Zr2In (P63/mmc), neutral In vacancy, 36-atom cell, Zr-rich
functional: r²SCAN
defect formation energy: 2.05 eV

LiLa2RuO6 (P2_1/c), neutral H interstitial (H_i), 40 atoms per supercell, pure elements as reference
functional: r²SCAN
remark: not the ground state
defect formation energy: -0.01 eV

CsScUSe5 (Cmcm), neutral native Sc interstitial (Sc_i), 32 atoms per supercell, pure elements as reference
functional: SevenNet-l3i5 (machine-learned potential)
defect formation energy: -1.68 eV

Au8Cu4Bi (C2/m), neutral Bi on the Au site (Bi_Au) (site 2 of 4), 26 atoms per supercell, pure elements as reference
functional: SG4
remark: doubtful: it includes the strain energy of another functional's geometry
defect formation energy: -0.12 eV